Compound & Symmetry & System & Method & Remark & E$_{form}$ [eV] \\
\hline
orthorhombic zirconium zinc silicide (Zr$_{2}$ZnSi) & Amm2 & neutral Zr vacancy (next to 3 Si and 4 Zn), 28-atom cell, μ$_{i}$ = μ$_{i}$(pure element) & r2SCAN & - & 3.8 \\
cubic intermetallic ScCo$_{4}$Zn & F$\bar{4}$3m & neutral Co-on-Sc antisite, 24-atom cell, μ$_{i}$ = μ$_{i}$(pure element) & r2SCAN & - & 2.0 \\
orthorhombic ordered Ga$_{0.5}$Al$_{0.5}$Sb & C222 & neutral H interstitial, 24-atom cell, μ$_{i}$ = μ$_{i}$(pure element) & PET-OMat-S (machine-learned potential) & - & 1.1 \\
monoclinic Zr$_{5}$C$_{4}$N & C2/m & neutral C vacancy (site 2 of 2), 30-atom cell, μ$_{i}$ = μ$_{i}$(pure element) & PBEsol & doubtful: it relaxed to a cell whose proportions differ from the given one's by over 8% & 1.0 \\
monoclinic magnesium cadmium zinc oxide (Mg$_{2}$CdZnO$_{4}$) & Pm & neutral Mg-on-Cd antisite (site 2 of 2), 32-atom cell, μ$_{i}$ = μ$_{i}$(pure element) & PBEsol & - & -3.4 \\
monoclinic strontium copper zirconium selenide (Sr$_{2}$Cu$_{2}$ZrSe$_{5}$) & C2/m & neutral Cu vacancy, 30-atom cell, μ$_{i}$ = μ$_{i}$(pure element) & r2SCAN+SOC & doubtful: it includes the strain energy of another functional's geometry & 0.5 \\
trigonal Cd$_{5}$ZnSe$_{5}$Te & P3 & neutral Te-on-Cd antisite (site 2 of 3), 36-atom cell, μ$_{i}$ = μ$_{i}$(pure element) & PBEsol & - & 2.7 \\
monoclinic Pb$_{3}$SSe$_{2}$ & P2$_{1}$/m & neutral Se vacancy (site 2 of 2), 24-atom cell, μ$_{i}$ = μ$_{i}$(pure element) & LDA & - & 2.4 \\
hexagonal hafnium zirconium nitride (HfZr$_{2}$N$_{3}$) & P$\bar{6}$m2 & neutral N vacancy (site 3 of 3), 48-atom cell, μ$_{i}$ = μ$_{i}$(pure element) & HSE06 & doubtful: it includes the strain energy of another functional's geometry & 3.5 \\
La2Pd4Sb3As & P-4m2 & neutral Pd vacancy (site 2 of 3), 30-atom cell, from the pure elements & HSE06 & doubtful: it includes the strain energy of another functional's geometry & 1.6 \\
monoclinic scandium indium aluminum nitride (Sc$_{3}$InAl$_{2}$N$_{6}$) & C2/m & neutral Al vacancy, 36-atom cell, μ$_{i}$ = μ$_{i}$(pure element) & r2SCAN & - & 8.1 \\
tetragonal intermetallic HfAuAg & I4mm & neutral Au vacancy, 27-atom cell, μ$_{i}$ = μ$_{i}$(pure element) & PBEsol & - & 2.1 \\